DFT results

DFT-PBEsol run on MnN (I4/mmm), Ga substituting for Mn, 1 in 16 finished: density of states N(E) averaged over approximately EF ± 0.4 eV = 0.515 states/eV per atom, spin polarization near the Fermi level = -3.77 %, total spin magnetic moment of the cell = 3.267 μB, largest atomic spin magnetic moment = 2.828 μB
DFT-r2SCAN run on TiV5Pd3 (Fmm2, orthorhombic) finished: density of states N(E) averaged over approximately EF ± 0.4 eV = 1.370 states/eV per atom, mixing enthalpy with respect to I4/mmm Ti2Pd and I4/mmm V2Pd = 9.978 meV atom⁻¹
mBEEF run on ordered InTe0.5Se0.5 (R-3m, rhombohedral), S(Se), 1 in 7 finished: density of states N(E) averaged over approximately EF ± 0.4 eV = 0.467 states/eV per atom
N12 run on W3GaAl3Ge2 (C2, monoclinic), In(Al) (next to 3 Ga, 2 Ge and 5 W), 1 in 9 finished: density of states N(E) averaged over approximately EF ± 0.4 eV = 0.354 states/eV per atom